## clean palladium (111) surface, ordered monolayer of the amine C4H11N (R-NH2 → RNH2*, R = butyl), grafting density 4.36 molecules/nm², 2 per simulation cell
rev-vdW-DF2 results
remark: this kind of calculation missed its lab check; r2SCAN+rVV10's magnetism here may be an artefact; such changes were mostly too negative
coating-induced work function change: -2.94 eV

## Ir(MeCp)(cod) adsorbed on Ir(111) precovered with 7.4 O per nm², 1.61 nm² cell, cod: 1,5-cyclooctadiene
optB88-vdW//rev-vdW-DF2 results
remark: the same calculation in rev-vdW-DF2 missed its lab check on clean surfaces; includes a transfer of charge that depends on the cell, and is probably overstated; it binds differently on the clean surface
ΔΔE_ads vs. clean surface (positive = weaker binding): -0.15 eV

## amorphous oxide of In and Zn in the atomic ratio 1:5, Zn atom (bonded to 4 O; 3.93 Å from the defect) at interstitial H (charge -1; as H on metal; nearest metals Zn at 1.7 Å, Zn at 1.7 Å, Zn at 1.9 Å, Zn at 3.1 Å and Zn at 3.2 Å)
LAK on r2SCAN geometries results
remark: such values missed their lab check; a learned potential made the glass; usually not the lowest form at this charge
electric quadrupole interaction constant C_Q(⁶⁷Zn): 31.3 MHz

## NH2/NH-terminated β-Si3N4(0001) (6.0 NH2/nm², 6.0 NH/nm²), etch step (*N)2(*NH)Si(CF3) + HF(g) + H2O(g) → (*N)2SiF(CF3) + *NH2 + H2O(g) (HF breaking the Si-N back bond (to *NH), with H2O as the proton's relay), 1.50 nm² surface cell
HSE06-D3(BJ)//r2SCAN+rVV10 results
remark: r2SCAN+rVV10 missed its lab check on barriers; a lower path may exist; the path runs on past a lower adduct
transition-state energy relative to the separated reactants: 1.02 eV
reverse activation barrier measured from an intermediate state: 1.28 eV

## amorphous indium gallium zinc oxide with an atomic ratio of In:Ga:Zn = 4:2:3, O atom (bonded to 3 In and 1 Zn; 3.11 Å from the defect) at an O vacancy with one H 3.5 Å away (charge -1; as H on metal; the missing O was bonded to 3 In and 1 Zn; the metals nearest to the vacant site are In at 1.9 Å, In at 2.2 Å, In at 2.2 Å, In at 2.4 Å and Zn at 2.9 Å)
DFT (r2SCAN) results
remark: not checked against measurements; a learned potential made the glass; it may ionize in a larger cell; metals trap two of the electrons, and in HSE06 such forms are almost never as stable as charge +1; without the cell's charged background, about 0.2 eV higher per unit of positive charge; with the core hole its sign may differ
initial-state O 1s binding energy relative to the average for oxygen in the defect-free film: -0.11 eV
initial-state ΔBE(O 1s) vs. the same atom without the defect: 0.07 eV

## gaseous SO2Cl, name: chlorodioxosulfur
binary-encounter-Bethe (BEB) theory on G0W0 levels//ωB97X-D3(BJ) results
remark: not checked against measurements
Maxwellian-averaged ionization rate coefficient at an electron temperature of 2 eV: 8e-17 m³/s
Maxwellian-averaged ionization rate coefficient at an electron temperature of 3 eV: 9.3e-16 m³/s
Maxwellian-averaged ionization rate coefficient at an electron temperature of 5 eV: 7.8e-15 m³/s
Maxwellian-averaged ionization rate coefficient at an electron temperature of 10 eV: 4.9e-14 m³/s

## monoclinic HfO2 (space group P21/c), S on O's site next to interstitial H, on the O site with 3 Hf neighbours at a mean 2.08 Å, net spin 1 μB at charge 0 and 0 μB at charge -1
DFT (r2SCAN) results
remark: one charge is never the lowest (negative U)
ΔQ (0/-1): 4.15 amu^½ Å
peak atomic displacement for the 0/-1 charge-state pair: 0.55 Å

## TaC (space group Fm-3m), Cd migration by the vacancy mechanism, on Ta's site, paired with a vacancy of Ta
DFT (r2SCAN) results
remark: not checked against measurements; an upper bound; activation energies built on it missed their lab check
barrier to long-range 3D migration: 5.15 eV
energy of the highest solute–vacancy exchange transition state above the lowest-energy solute–vacancy pair: 1.32 eV